Calculated properties

## GaN, Pd_Ga, charge -1, spin 1, about Cs symmetry, nucleus: Ga with 4 N at 1.91 to 1.95 Å, 3.19 Å from the atom with the most spin
HSE06 results
remark: the isotropic part lacks core polarization
principal value of A(⁶⁹Ga) closest to zero: -8.72 MHz
⁶⁹Ga principal hyperfine coupling constant (second largest in magnitude): -10.8 MHz
largest-magnitude principal value of the ⁶⁹Ga hyperfine tensor: -12.0 MHz

## monoclinic Ga2O3, Hf_Ga-Li_Ga associate, charge 0, spin 1/2, on the Ga site with 6 O at a mean 2.00 Å and the Ga site with 6 O at a mean 2.00 Å, about C1 symmetry, nucleus: Ga with 4 O at 1.81 to 1.90 Å, 1.9 Å from the atom with the most spin
HSE06 results
remark: the isotropic part lacks core polarization
principal value of A(⁶⁹Ga) closest to zero: -80.9 MHz
⁶⁹Ga principal hyperfine coupling constant (second largest in magnitude): -86.3 MHz
largest-magnitude principal value of the ⁶⁹Ga hyperfine tensor: -89.6 MHz